According to r²SCAN, Y₂ScAl (Imm2) has a mean atomic volume of 26.3 A^3/atom.
At the r²SCAN level, LiRh4In3 (I4/mmm) shows a mean atomic volume of 15.6 A^3/atom.
According to r²SCAN, NbVC2 (R-3m) has a mean atomic volume of 10.1 A^3/atom.
At the r²SCAN level, Ca₂Mg₅Ag₄ (Fmmm) shows a mean atomic volume of 23.5 A^3/atom.